Calculations on a sheet of ThOHCl (R-3m) (2 layers) with rVV10 yield an electron affinity of 4.14 eV.